Simulation summary

[r2SCAN] trigonal O₂STm₂ (space group P3̄m1): formation energy from the elements = -3.59 eV per atom
[evGW0 from PBE] trigonal Au₃RbS₂ (space group P3̄m1): minimum direct band gap (evGW0) = 3.25 eV
[r2SCAN] orthorhombic O₂Zr (space group Pbcn): density = 5.48 g/cc, E_coh per atom = 7.49 eV per atom [experimental value: O2Zr (baddeleyite, P21/c): density 5.7 g/cm³ (specific gravity); O2Zr (phase not stated): cohesive energy 7.7 eV per atom (heat of atomization, solid oxide)]
[DD-r²SCANH with spin-orbit coupling] monoclinic AsO₈PSb₂ (space group Pm): theoretical band gap E_g = 5.78 eV